Calculated properties

Compound; Space group; Theory; Computed band gap in one spin channel [eV]
K2BP2O8; I-42d; hybrid DFT (HSE06); 7.90
HgPtAsO6; P-31c; hybrid DFT (HSE06); 2.98
AlZn3K2F12; R-3m, No. 166; hybrid DFT (HSE06); 7.51
MnAg2TlS4; I-42m, No. 121; hybrid DFT (HSE06); 2.36